crystal, case, functional, remark, apparent activation energy relative to the separated reactants [eV]
a-HfO2 with a surface OH coverage of 6.7 per nm², "reaction [C4H9S]* + GaMe3 → Me* + [C4H9S]GaMe2 (GaMe3 = trimethylgallium) at a full inhibitor layer of butanethiol (bound by BuSH + OH* → C4H9S* + H2O; 3.3 per nm²), 1.19 nm² cell", rev-vdW-DF2//r²SCAN+rVV10, "not checked against measurements; from a constrained structure, not a true saddle; one patch of a glass that a learned potential made; the products lie above the transition state", 0.36